## tetragonal Ge2TlYb2 (P4/mbm, No. 127)
r2SCAN results
density: 9.75 g/cm³
E_hull (compound itself excluded from the hull): 35 meV atom⁻¹
E_coh per atom: 3.40 eV atom⁻¹
DOS at EF: 0.85 per eV per atom

## orthorhombic ORa3Si (Pnma, No. 62)
r²SCAN+rVV10 results
density: 7.16 g/cm³
E_hull (compound itself excluded from the hull): 19 meV atom⁻¹
E_coh per atom: 3.79 eV atom⁻¹

## orthorhombic AuBiCs2 (Cmcm, No. 63)
r²SCAN+rVV10 results
density: 6.57 g/cm³
E_hull (compound itself excluded from the hull): -33 meV atom⁻¹
E_coh per atom: 2.51 eV atom⁻¹

## tetragonal HPdSc (P4/nmm, No. 129)
PBEsol results
density: 6.79 g/cm³
DOS at EF: 0.36 per eV per atom

## GaGeTe3 (R-3)
r²SCAN+rVV10 results
density: 5.90 g/cm³
E_hull (compound itself excluded from the hull): 64 meV atom⁻¹
E_coh per atom: 3.08 eV atom⁻¹

## tetragonal F3K (I4/mcm, No. 140)
r2SCAN results
density: 2.55 g/cm³
E_coh per atom: 2.42 eV atom⁻¹

## cubic CaCuO3 (Pm-3m, No. 221)
PBEsol results
density: 4.79 g/cm³
DOS at EF: 0.66 per eV per atom

## hexagonal Mo5N6 (P63/mcm, No. 193)
r2SCAN results
density: 8.16 g/cm³
E_coh per atom: 5.64 eV atom⁻¹
DOS at EF: 0.05 per eV per atom

## TlSe-type InKS2 (I4/mcm, No. 140)
r2SCAN results
density: 3.52 g/cm³

## monoclinic Cl2I3K (P21/m, No. 11)
r2SCAN results
density: 3.38 g/cm³
E_hull (compound itself excluded from the hull): 7 meV atom⁻¹
E_coh per atom: 2.03 eV atom⁻¹

## KCdSn3 (I4mm)
r2SCAN results
density: 5.47 g/cm³
E_hull (compound itself excluded from the hull): 26 meV atom⁻¹
E_coh per atom: 2.50 eV atom⁻¹
DOS at EF: 0.27 per eV per atom

## tetragonal BCsH4O4 (P4212, No. 90)
r2SCAN results
density: 3.24 g/cm³
E_hull (compound itself excluded from the hull): 8 meV atom⁻¹
E_coh per atom: 4.39 eV atom⁻¹

## rhombohedral Cl6Na2RbTb (R3, No. 146)
PBEsol results
density: 2.97 g/cm³

## monoclinic AlO4W (C2/m, No. 12)
r2SCAN results
density: 6.57 g/cm³
E_coh per atom: 6.40 eV atom⁻¹
experiment: density = 7.69 g/cm³ (single crystal)

## triclinic I10RuY6 (P-1, No. 2)
r²SCAN+rVV10 results
density: 5.07 g/cm³
E_coh per atom: 4.19 eV atom⁻¹

## tetragonal AlLiSe2 (I-42d, No. 122)
r2SCAN results
density: 3.44 g/cm³
E_hull (compound itself excluded from the hull): -101 meV atom⁻¹
E_coh per atom: 3.82 eV atom⁻¹

## monoclinic CaHNbO4 (P21, No. 4)
r2SCAN results
density: 4.08 g/cm³
E_hull (compound itself excluded from the hull): 27 meV atom⁻¹
E_coh per atom: 5.89 eV atom⁻¹

## cubic NiPaSn (F-43m, No. 216)
r2SCAN results
density: 10.35 g/cm³
E_hull (compound itself excluded from the hull): 21 meV atom⁻¹
E_coh per atom: 5.23 eV atom⁻¹
DOS at EF: 0.64 per eV per atom

## cubic FK3Te (Pm-3m, No. 221)
r2SCAN results
density: 3.02 g/cm³
E_hull (compound itself excluded from the hull): -39 meV atom⁻¹
E_coh per atom: 3.09 eV atom⁻¹

## zeta′-Au5Sn
PBE results
density: 16.14 g/cm³
E_hull (compound itself excluded from the hull): 16 meV atom⁻¹
E_coh per atom: 3.11 eV atom⁻¹
DOS at EF: 0.30 per eV per atom
experiment: density = 17.08 g/cm³ (ζ', hcp)

## triclinic Ni11P5 (P1, No. 1)
r2SCAN results
density: 7.41 g/cm³
E_hull (compound itself excluded from the hull): 19 meV atom⁻¹
E_coh per atom: 4.74 eV atom⁻¹
DOS at EF: 0.52 per eV per atom

## Mg2Cu3Zn (R-3m)
PBE results
density: 5.63 g/cm³
E_hull (compound itself excluded from the hull): -9 meV atom⁻¹
E_coh per atom: 2.63 eV atom⁻¹
DOS at EF: 0.39 per eV per atom

## orthorhombic CRe2SiTb (Cmcm, No. 63)
r2SCAN results
density: 12.24 g/cm³
E_hull (compound itself excluded from the hull): -33 meV atom⁻¹
DOS at EF: 0.43 per eV per atom

## cubic Cl6Cs2NaRh (Fm-3m, No. 225)
r²SCAN+rVV10 results
density: 3.79 g/cm³
E_hull (compound itself excluded from the hull): -4 meV atom⁻¹
E_coh per atom: 3.44 eV atom⁻¹

## orthorhombic BePt2 (Pnma, No. 62)
r2SCAN results
density: 17.20 g/cm³
E_hull (compound itself excluded from the hull): 73 meV atom⁻¹
E_coh per atom: 5.57 eV atom⁻¹
DOS at EF: 0.59 per eV per atom

## tetragonal Cu2MgY2 (P4/mbm, No. 127)
r2SCAN results
density: 5.07 g/cm³
E_hull (compound itself excluded from the hull): -13 meV atom⁻¹
E_coh per atom: 3.78 eV atom⁻¹
DOS at EF: 1.07 per eV per atom

## tetragonal HgNa2S4Si (I-4, No. 82)
r²SCAN+rVV10 results
density: 3.52 g/cm³
E_coh per atom: 3.44 eV atom⁻¹

## RbAsH2 (Pc)
PBEsol results
density: 3.38 g/cm³

## orthorhombic Cl4Li2Mg (Imma, No. 74)
r2SCAN results
density: 2.12 g/cm³
E_hull (compound itself excluded from the hull): -4 meV atom⁻¹
E_coh per atom: 3.55 eV atom⁻¹

## orthorhombic CrMoP2 (Imm2, No. 44)
r2SCAN results
density: 6.41 g/cm³
E_coh per atom: 4.48 eV atom⁻¹
DOS at EF: 0.466 per eV per atom

## monoclinic Mo2O6·H2O (P21, No. 4)
r²SCAN+rVV10 results
density: 4.25 g/cm³
E_hull (compound itself excluded from the hull): 23 meV atom⁻¹
E_coh per atom: 5.12 eV atom⁻¹

## tetragonal Ga5PtSc (P4/mmm, No. 123)
r2SCAN results
density: 8.09 g/cm³
E_coh per atom: 3.97 eV atom⁻¹
DOS at EF: 0.33 per eV per atom